Calculated properties

formula; system; method; Bader charge of Te (ground state) [e]; change in the Bader charge of Te (from the perfect crystal) [e]
CdTe; vacancy–Br complex (Va_Cd–Br_Te), charge -1, atom: Te with 3 Cd at 2.77 to 2.79 Å, 2.5 Å from the defect; r2SCAN; -0.52; 0.08